{"compound": "monoclinic ZrO₂", "space_group": "P2₁/c, monoclinic", "system": "Sr(Zr)-Si(Zr) associate, charge -1, spin 1/2, about C1 symmetry, nucleus: Zr with 7 O at 2.07 to 2.28 Å, 2.17 Å from the atom with the most spin", "method": "PBEsol on HSE06 geometries", "remark": "this charge is never the stable one; the isotropic part lacks core polarization", "b(⁹¹Zr) (axial hf coupling, A∥ = a + 2b) [MHz]": -1.64}
{"compound": "ordered Hf₀.₅Zr₀.₅O₂", "space_group": "Pc, monoclinic", "system": "V(O)-Sc(Hf) associate, polar orthorhombic phase, Hf and Zr in alternate (001) planes, charge 0, spin 1/2, on the O site with 2 Hf and 1 Zr at a mean 2.11 Å, about C1 symmetry, nucleus: Zr with 7 O at 2.04 to 2.28 Å, 3.54 Å from the atom with the most spin", "method": "HSE06", "remark": "the isotropic part lacks core polarization", "b(⁹¹Zr) (axial hf coupling, A∥ = a + 2b) [MHz]": -0.55}